α-cristobalite SiO2(101) with a single-silanol surface concentration of 4.9 × 10¹⁴ cm⁻², reaction O-SiHCl2* + NH2 → O-SiCl2* + NH3 (hydrogen abstraction by a radical; following O-H* + SiHCl3 → O-SiHCl2* + HCl; the grafted Si is bonded to one O of the surface), in-plane supercell area of 1.63 nm²; r²SCAN+rVV10; slab HOMO energy vs. vacuum before reaction: -8.08 eV; E_LUMO − E_vac of the slab before reaction: -1.37 eV; change in outward electric dipole moment per cell on forming the activated complex from the unreacted surface: 0.13 e Å
initially clean Si(100)-p(2×2) with buckled dimers after adsorption of 13.5 H atoms per nm², surface area of 1.18 nm² per cell; HSE06//r²SCAN+rVV10 (remark: a rebuilt layer, which a real surface needn't reach; r2SCAN+rVV10 missed its lab check on level shifts); valence band maximum of the slab relative to vacuum: -5.55 eV; CBM of the slab vs. vacuum: -3.50 eV